Calculated properties

Crystal; Space group; Case; Theory; Remark; ΔE_sub [eV]
InGaN2; Cm; As substituting for N (site 8 of 8), 1 in 16; MACE-MPA-0 (machine-learned potential); -; 1.78
NbSe₆Zr₂; -; tellurium atom occupying a selenium lattice site (next to 1 Nb and 2 Zr) in a sheet, sublattice concentration 1/18; DFT-PBEsol; -; 0.74
B2 CoFe; Pm-3m; Au substituting for Co, 1 in 16; DFT-PBEsol; -; 1.31
brownmillerite C2A; -; titanium atom occupying a calcium lattice site, sublattice concentration 1/8; PET-OMat-S (machine-learned potential); -; 2.83
GeSi; Pmm2, #25; phosphorus atom occupying a silicon lattice site (site 3 of 5), sublattice concentration 1/16; DFT (r2SCAN); -; 0.60
Pd3In7; Im-3m; Hf substituting for In (7-fold site), 1 in 28; SOGGA; doubtful: it includes the strain energy of another functional's geometry; 0.57
PbCdSn2Se4; P-1; Al substituting for Pb, 1 in 4; DFT (r2SCAN); -; 0.41
K₂NbO₆Ta; Cm, #8; hafnium atom occupying a tantalum lattice site, sublattice concentration 1/4; optPBE-vdW; doubtful: it includes the strain energy of another functional's geometry; 0.32
Ba2Pd4SbBi3; C222; Cd substituting for Pd (site 2 of 3), 1 in 12; PET-OMat-S (machine-learned potential); -; 0.46
AlAsGa₂P₂; P3m1, #156; carbon atom occupying a phosphorus lattice site (site 3 of 4), sublattice concentration 1/12; SG4; doubtful; 2.79
CuAl2-type AgIn₂; -; scandium atom occupying a silver lattice site, sublattice concentration 1/8; DFT-PBEsol; -; -0.42
Cu₇In; Fm3̄m, #225; iron atom occupying a copper lattice site (next to 10 Cu and 2 In), sublattice concentration 1/28; DFT-PBEsol; -; 0.68